Calculated properties

Task: estimate the r2SCAN result for melt-quenched amorphous iron-cobalt-niobium-boron (45 at.% Fe, 18 at.% Co, 11 at.% Nb and 26 at.% B) (remark: a learned potential made the glass).
Answer: harmonic heat capacity (100 K) 0.216 J/(g K), harmonic heat capacity (150 K) 0.308 J/(g K), harmonic heat capacity (200 K) 0.366 J/(g K), harmonic heat capacity (250 K) 0.404 J/(g K), harmonic heat capacity (300 K) 0.429 J/(g K) and harmonic heat capacity (400 K) 0.459 J/(g K)

Q: What does r2SCAN+rVV10 give for glassy Hf15.2Zr14La9.8O36.6N24.4 (remark: a learned potential made the glass)?
A: The harmonic heat capacity (100 K) is 0.139 J/(g K), the harmonic heat capacity (150 K) is 0.203 J/(g K), the harmonic heat capacity (200 K) is 0.251 J/(g K), the harmonic heat capacity (250 K) is 0.286 J/(g K), the harmonic heat capacity (300 K) is 0.311 J/(g K) and the harmonic heat capacity (400 K) is 0.342 J/(g K).